[r²SCAN+rVV10] ordered K1.75Na0.25PbCl4 (space group #8): formation energy = -1.92 eV per atom
[r²SCAN+U] CuNiMnO4 (space group P4322): formation energy = -1.37 eV per atom